DFT results

4H-SiC [P63mc], Si on C's site next to interstitial F, on the quasi-cubic site of C, net spin 1 μB at charge +2 and 0 μB at charge +1, in a metastable form at charge +2; r²SCAN (remark: one charge is never the lowest (negative U); one charge would lose its carrier to a band); ΔQ in the one-dimensional configuration coordinate diagram (+2/+1) 1.14 amu^½ Å; maximum ionic displacement between the +2 and +1 charge states 0.15 Å
Si-I, complex formed by substitutional As and interstitial Si, net spin 0 μB at charge +1 and 1 μB at charge 0; HSE06 (remark: it has rearranged away from the named sites); ΔQ in the one-dimensional configuration coordinate diagram (+1/0) 6.94 amu^½ Å; maximum ionic displacement between the +1 and 0 charge states 0.65 Å